Calculations on Se2TeZn3 (I2_12_12_1) with HSE12 (remark: doubtful: it includes the strain energy of another functional's geometry) yield a mixing energy relative to ZnTe and ZnSe in the P6422 structure of 21.46 meV atom⁻¹.